DFT results

| Crystal | Space group | Functional | Result |
|---|---|---|---|
| BeCu2F4 | No. 121 | HSE06 | strong-absorption onset (α = 10 μm⁻¹) 4.581 eV; spectral reflectance at 589 nm 6.500 %; index of refraction at 589 nm 1.684; extinction coefficient at 589 nm 0.000; index of refraction at 193 nm 1.609; extinction coefficient at 193 nm 0.506 |
| ZnSb4Te7 | P-3m1 | rev-vdW-DF2 | cell volume per atom 31.1 A^3/atom |
| W2SeTe3 | No. 6 | rev-vdW-DF2 | cell volume per atom 25.4 A^3/atom |
| NbPt3 | P21/m | HSE06 | DOS within ~0.4 eV of EF 0.318 states/eV per atom |